Simulation summary

According to GGA-PBE, ordered LaAl0.5Ga0.5O3 [R-3] has a ΔE_mix vs. R-3c LaGaO3 and R-3c LaAlO3 of 4.178 meV atom⁻¹.